First-principles data

1. slab of Si(111) whose top-layer atoms are each capped with one H, etch step (*Si)GeBr3 + H2O(g) → *SiH + GeBr3(OH)(g) (H2O breaking the last Ge-Si back bond), simulation cell of 1.15 nm²: HSE06-D3(BJ)//r2SCAN+rVV10 (remark: r2SCAN+rVV10 missed its lab check on barriers) barrier height ΔE‡ above the adsorbed pre-reaction complex 2.54 eV, transition-state energy minus the sum of the isolated reactant energies 2.30 eV, ΔE‡_rev (adsorbed products → TS) 1.87 eV, overall barrier height (greatest energy of any state above any preceding one, desorption steps included) 2.54 eV
2. amorphous SiO2 with 4.1 OH per nm², reaction O-H* + Hf(MeCp)2Me(OMe) → O-Hf(MeCp)2Me* + MeOH (Hf(MeCp)2Me(OMe) = methoxo(methyl)bis(methylcyclopentadienyl)hafnium), 1.45 nm² cell: r2SCAN+rVV10 (remark: this method missed its lab check on barriers; one patch of a glass that a learned potential made; the reference surface relaxed to a lower form; the slab has a lower form) barrier height measured from the adsorbed state 0.74 eV, transition-state level, with the zero of energy at the separated reactants -0.81 eV